Computed values

Compound, Theory, Remark, Calculated dielectric film band gap (E_g) [eV]
a-Hf0.7Al0.3O1.85/Si gate stack, dielectric-dependent PBE0, a learned potential made the glass; this method failed its lab check, 6.378
a-Al0.6Y0.4O1.5/GaN gate stack, dielectric-dependent PBE0, a learned potential made the glass, 6.634
a-La0.6Si0.4O1.46N0.16/4H-SiC gate stack, dielectric-dependent PBE0, a learned potential made the glass, 5.354
a-Zr0.6Si0.4O2/1L WS2 gate stack, dielectric-dependent PBE0, a learned potential made the glass; this method failed its lab check, 6.727
a-Y0.7Ge0.3O1.65/GaN gate stack, dielectric-dependent PBE0, a learned potential made the glass, 5.888
a-GeO1.71N0.19/Si gate stack, dielectric-dependent PBE0, a learned potential made the glass; this method failed its lab check, 5.839
a-Hf0.8Sr0.2O1.1N0.47/GaN gate stack, dielectric-dependent PBE0, a learned potential made the glass, 4.407
a-B0.9Al0.1O1.5/1L WS2 gate stack, dielectric-dependent PBE0, a learned potential made the glass; this method failed its lab check, 10.032
amorphous Ba0.5Y0.5O1.07N0.12 on Si, dielectric-dependent PBE0, a learned potential made the glass; this method failed its lab check, 3.263
amorphous Si0.6B0.4O1.8 on 4H-SiC, dielectric-dependent PBE0, a learned potential made the glass, 10.394
a-Ti0.7Nb0.3O2.15/GaN gate stack, dielectric-dependent PBE0, a learned potential made the glass, 5.046
amorphous Hf0.8Al0.2O1.9 on 4H-SiC, dielectric-dependent PBE0, a learned potential made the glass, 6.390